MgLaPt4Al2 [R-3m], Si substituting for Al, 1 in 8; HSE06 hybrid DFT; substitution energy E_sub 0.69 eV
Ir2Ni [I4/mmm], (0 0 1) surface, 21.6 Å thick film; GGA-PBEsol; density of states within about 0.2 eV of the Fermi energy 1.384 states/eV per atom
BaSr3Ni2O8 [Amm2]; HSE06 hybrid DFT; net spin moment 0.02 μB per atom
PtCu6 [R-3], neutral copper vacancy, periodic cell with 28 atoms; r2SCAN meta-GGA; density of states within about 0.4 eV of the Fermi energy 0.310 states/eV per atom
ScHf3Te8 [C2/m], sheet, 2 layers; rVV10 (remark: doubtful); electron work function 5.40 eV
CsCu5Se3 [Pmma], (1 0 0) surface, 9.9 Å thick film; SevenNet-l3i5 (machine-learned potential); surface energy σ 0.27 J/m²
Au3Ag2In2 [C2/m], (1 0 0) surface, 17.7 Å thick film; GGA-PBEsol; ⟨dNN⟩ 2.818 Å; separation of the film's two opposite outermost atomic planes 16.56 Å; closest atom–atom distance 2.772 Å
Co5Si [P4/mmm], (1 0 1) surface, 9.9 Å thick film; rVV10; electron work function 4.75 eV
Fe5Ga3 [Cmmm], ruthenium substituting for iron (site 3 of 3), substitution level 1/20; GGA-PBEsol; density of states within about 0.4 eV of the Fermi energy 0.876 states/eV per atom; DOS spin polarization near EF -57.86 %; net spin magnetization integrated over the cell 38.02 μ_B; largest local spin magnetic moment μ_spin 2.132 μ_B
TiPdGe [P-6m2], neutral titanium antisite on the germanium site, 36-atom simulation cell, with respect to the elemental phases; GGA-PBEsol; defect formation enthalpy ΔHf 1.75 eV
SrCu2SiS4 [I-42m], (1 0 0) surface, 9.2 Å thick film; r2SCAN+SOC (remark: doubtful: it includes the strain energy of another functional's geometry); surface energy σ 0.44 J/m²
AgAuS2 [C2/m], (0 1 0) surface, 7.2 Å thick film; r2SCAN+SOC; density of states within about 0.2 eV of the Fermi energy 0.465 states/eV per atom
WPt6Ni [P4/mmm], neutral tungsten vacancy, periodic cell with 32 atoms; PBEsol+DMFT; largest screened d-shell local moment in the paramagnetic phase 0.664 μ_B; largest instantaneous d-shell magnetic moment 1.053 μ_B
SrPb2F6 [Immm], neutral strontium self-interstitial, 36-atom simulation cell, with respect to the elemental phases; GGA-PBEsol; defect formation enthalpy ΔHf -0.76 eV
Sn8Ge3Si5 [Pm], indium substituting for tin (site 7 of 8), substitution level 1/16; PET-MAD-S 1.6 (machine-learned potential); substitution energy E_sub 0.01 eV
HfZrS2Te2, antimony substituting for tellurium in a sheet, 25% Sb-doped; rev-vdW-DF2 (remark: doubtful); electron work function 5.54 eV
Li5CuO4 [C2/m], (1 0 0) surface, 8.9 Å thick film; r2SCAN meta-GGA; IP 5.68 eV
Co5NiAgCu [P2]; GGA-PBEsol; density of states within about 0.4 eV of the Fermi energy 1.164 states/eV per atom; DOS spin polarization near EF -71.63 %; largest local spin magnetic moment μ_spin 1.760 μ_B
CaY2In9 [P4/mmm], neutral O interstitial, 24-atom cell, from the pure elements; HSE06 hybrid DFT (remark: doubtful: it includes the strain energy of another functional's geometry); defect formation enthalpy ΔHf -2.31 eV
InMnF3 [Ama2]; GGA-PBEsol (remark: not the ground state); largest local spin magnetic moment μ_spin 4.151 μ_B
ZrPd2Cu [I4/mmm]; GGA-PBEsol (remark: without LO-TO splitting); highest phonon wavenumber at q = 0 (without LO–TO splitting) 202 cm-1
Zn2SeTe [I-42d]; SG4; V/N 25.0 A^3/atom
thallium(I) oxide (Tl2O) [R-3m], neutral copper interstitial, periodic cell with 24 atoms; optB86b-vdW; calculated largest gap near EF 0.202 eV; calculated energy separation between the highest filled and lowest empty states 0.000 eV
cobalt monoboride (CoB) [I4_1/amd], nickel substituting for cobalt, substitution level 1/16; GGA-PBEsol; density of states within about 0.4 eV of the Fermi energy 0.666 states/eV per atom